bond scission in MoO2(HBr)N* to give MoO2N* and HBr* on a β-Mo2N(001) slab terminated by Mo and N atoms | harmonic transition-state theory on r2SCAN+rVV10//rev-vdW-DF2 (remark: the same calculation in rev-vdW-DF2 missed its lab check on barriers; only an estimate, as no saddle converged; a reactant or product has no intact minimum) | log10 of the reverse rate constant in s⁻¹ at 300 °C, per site at unit coverages 11.7
the reaction Hf(N(CH3)2)* + H* → Hf* + HN(CH3)2* on Si-terminated HfSi(210) (axes b < c < a) | harmonic transition-state theory on optB88-vdW//rev-vdW-DF2 (remark: the same calculation in rev-vdW-DF2 missed its lab check on barriers; only an estimate, as no saddle converged) | log10 of the reverse rate constant in s⁻¹ at 300 °C, per site at unit coverages 6.7
dissociation of adsorbed RuO4 into adsorbed RuO3 and O on CO-precovered Ru(0001) (7.9 CO per nm²), 1.02 nm² of surface per periodic cell | harmonic transition-state theory on r2SCAN+rVV10//rev-vdW-DF2 (remark: the same calculation in rev-vdW-DF2 missed its lab check on clean surfaces' barriers) | log10 of the reverse rate constant in s⁻¹ at 300 °C, per site at unit coverages 3.9 | log10(sr) at 300 °C, with sr the reactive sticking coefficient without blocking by the layer 0.0
elementary step NH3* + F* → NH2* + HF* on Al/Rh-terminated RhAl(110) | harmonic transition-state theory on RPBE//rev-vdW-DF2 | log10 of the reverse rate constant in s⁻¹ at 300 °C, per site at unit coverages 9.3
elementary step AlH(CH3)2Br* + TiBr3* → Al(CH3)2Br* + TiHBr3* on the Al-terminated (110) surface of γ-TiAl | harmonic transition-state theory on rev-vdW-DF2 (remark: this method missed its lab check on barriers; close to its periodic image, so may depend on the cell's size; the barrier may be far too high, as the path may not begin at the reactant's lowest pose; only an estimate, as no saddle converged) | log10 of the reverse rate constant in s⁻¹ at 300 °C, per site at unit coverages 5.0
the reaction Co(CH2CHCH2)(CO)3* + H* → Co(CO)3* + CH3CHCH2* on Co/Si-terminated CoSi(100) | harmonic transition-state theory on r2SCAN+rVV10//rev-vdW-DF2 (remark: the same calculation in rev-vdW-DF2 missed its lab check on barriers; the saddle is only one stage's, and another may be higher; DFT didn't follow the whole path; the slab's lower magnetic state isn't used) | log10 of the reverse rate constant in s⁻¹ at 300 °C, per site at unit coverages -10.5
Al(CH3CH(CH2)CH3)2(Me-amd)* → Al(CH3CH(CH2)CH3)2* + Me-amd* on the Al/Co-terminated CoAl(110) surface, Me-amd: N,N'-dimethylacetamidinate | harmonic transition-state theory on r2SCAN+rVV10//rev-vdW-DF2 (remark: the same calculation in rev-vdW-DF2 missed its lab check on barriers; the slab's lower magnetic state isn't used) | log10 of the reverse rate constant in s⁻¹ at 300 °C, per site at unit coverages 6.5 | base-10 logarithm of the reactive sticking coefficient at 300 °C 0.0
the reaction Al(C2H5)3Cl* + TaCl4* → Al(C2H5)2Cl* + Ta(C2H5)Cl4* on Al-terminated Al3Ta(110) | harmonic transition-state theory on r2SCAN+rVV10//rev-vdW-DF2 (remark: the same calculation in rev-vdW-DF2 missed its lab check on barriers; the surface itself rearranges) | log10 of the reverse rate constant in s⁻¹ at 300 °C, per site at unit coverages -2.5
surface reaction CCHCHCHC(ads) → CHCHCHC(ads) + C(ads) on the Si/Ti-terminated (131) face of C54-TiSi2 (lattice parameters a < b < c) | harmonic transition-state theory on r2SCAN+rVV10//rev-vdW-DF2 (remark: the same calculation in rev-vdW-DF2 missed its lab check on barriers; the surface itself rearranges) | log10 of the reverse rate constant in s⁻¹ at 300 °C, per site at unit coverages -1.2
elementary step Pt(CH3)3* → Pt(CH3)2* + CH3* on Si-terminated PtSi(011) (b < a < c setting) | harmonic transition-state theory on r2SCAN+rVV10//rev-vdW-DF2 (remark: the same calculation in rev-vdW-DF2 missed its lab check on barriers; a pose with a barely broken bond is lower; no saddle was found on the path) | log10 of the reverse rate constant in s⁻¹ at 300 °C, per site at unit coverages -2.8
the reaction acac* + N2H4* → Hacac* + NH2NH* on Rh(211), Hacac: acetylacetone (enol), acac: acetylacetonate | harmonic transition-state theory on rev-vdW-DF2 (remark: this method missed its lab check on barriers) | log10 of the reverse rate constant in s⁻¹ at 300 °C, per site at unit coverages 8.2
the reaction Al(CH3)3* → Al(CH3)2* + CH3* on Al-terminated θ-CuAl2(001) precovered with 15.7 Al per nm², 1.46 nm² cell | harmonic transition-state theory on RPBE//rev-vdW-DF2 (remark: the surface itself rearranges) | log10 of the reverse rate constant in s⁻¹ at 300 °C, per site at unit coverages 6.0 | base-10 logarithm of the reactive sticking coefficient at 300 °C -4.9
the reaction BH2N(C(CH3)(NCH(CH3)2))(CH(CH3)2)* → BHN(C(CH3)(NCH(CH3)2))(CH(CH3)2)* + H* on Cu(111) | harmonic transition-state theory on RPBE//rev-vdW-DF2 | log10 of the reverse rate constant in s⁻¹ at 300 °C, per site at unit coverages 10.1 | base-10 logarithm of the reactive sticking coefficient at 300 °C -19.6
loss of one Cl atom from adsorbed SiCl4 to the surface, forming SiCl3* and Cl*, on Si-terminated CoSi2(111) | harmonic transition-state theory on RPBE//rev-vdW-DF2 | log10 of the reverse rate constant in s⁻¹ at 300 °C, per site at unit coverages -2.4 | base-10 logarithm of the reactive sticking coefficient at 300 °C -17.9
the reaction SiH* → H* + Si* on Mo(110) precovered with 14.3 Si per nm², 1.12 nm² cell | harmonic transition-state theory on r2SCAN+rVV10//rev-vdW-DF2 (remark: the same calculation in rev-vdW-DF2 missed its lab check on clean surfaces' barriers; the surface itself rearranges; the layer rearranges into a higher form than its reference, and a lower one may exist) | log10 of the reverse rate constant in s⁻¹ at 300 °C, per site at unit coverages 7.1
loss of one F atom from adsorbed SiCl3F to the surface, forming SiCl3* and F*, on Si-terminated NiSi2(111) | harmonic transition-state theory on RPBE//rev-vdW-DF2 (remark: only an estimate, as no saddle converged) | log10 of the reverse rate constant in s⁻¹ at 300 °C, per site at unit coverages -1.9 | base-10 logarithm of the reactive sticking coefficient at 300 °C -14.9
the reaction AlH(CH3)2Br* → Al(CH3)2Br* + H* on Al-terminated Al3Ti(110) | harmonic transition-state theory on RPBE//rev-vdW-DF2 (remark: an adsorbate has partly split) | log10 of the reverse rate constant in s⁻¹ at 300 °C, per site at unit coverages 12.4
reaction NH* → H* + N* on Sc/Si-terminated ScSi(010) (axes c < a < b) | harmonic transition-state theory on RPBE//rev-vdW-DF2 | log10 of the reverse rate constant in s⁻¹ at 300 °C, per site at unit coverages 2.2
the reaction WHCl5* + H* → WCl5* + H2* on W(110) | harmonic transition-state theory on optB88-vdW//rev-vdW-DF2 (remark: the same calculation in rev-vdW-DF2 missed its lab check on barriers; only an estimate, as no saddle converged) | log10 of the reverse rate constant in s⁻¹ at 300 °C, per site at unit coverages -5.5
dissociation of adsorbed CCCCC to adsorbed CCCC and C on the Ru/Si termination of CsCl-type RuSi(110) | harmonic transition-state theory on rev-vdW-DF2 (remark: this method missed its lab check on barriers; the surface itself rearranges) | log10 of the reverse rate constant in s⁻¹ at 300 °C, per site at unit coverages 1.0
CHNH2* → CHNH* + H* on the Si-terminated tetragonal MoSi2(112) surface | harmonic transition-state theory on rev-vdW-DF2 (remark: this method missed its lab check on barriers) | log10 of the reverse rate constant in s⁻¹ at 300 °C, per site at unit coverages 2.3
loss of one Cl atom from adsorbed SiCl3F to the surface, forming SiCl2F* and Cl*, on Si-terminated NbSi2(10-12) | harmonic transition-state theory on RPBE//rev-vdW-DF2 | log10 of the reverse rate constant in s⁻¹ at 300 °C, per site at unit coverages 1.4 | base-10 logarithm of the reactive sticking coefficient at 300 °C -12.5
scission of surface-bound Ti(NH3)Cl3 into surface-bound TiCl3 and NH3 on the N/Ti termination of TiN(100) | harmonic transition-state theory on r2SCAN+rVV10//rev-vdW-DF2 (remark: the same calculation in rev-vdW-DF2 missed its lab check on barriers; a lower minimum than the products' lies just after the saddle) | log10 of the reverse rate constant in s⁻¹ at 300 °C, per site at unit coverages 9.1
elementary step SiF* + H* → HF* + Si* on tetragonal WSi2(112) with Si termination | harmonic transition-state theory on optB88-vdW//rev-vdW-DF2 (remark: the same calculation in rev-vdW-DF2 missed its lab check on barriers) | log10 of the reverse rate constant in s⁻¹ at 300 °C, per site at unit coverages 8.0